{"formula": "RbNa2UCl6", "sg": "R3", "xc": "r2SCAN+U", "calculated band gap [eV]": 2.58}